amorphous Al$_2$O$_3$ with 7.2 OH groups/nm², Al atom (bonded to 2 C and Cl, and to O of the surface) of intact adsorbed AlMe2Cl, 0.90 nm⁻² coverage by PBEsol ΔSCF on r2SCAN+rVV10 geometries (remark: its lab check passed, but had no case like this; one small patch, and a learned potential made the glass; the surface is metastable, as it has a lower form; a bond of the surface opens) → Al 2p3/2 relative binding energy (substrate line set to zero) -0.62 eV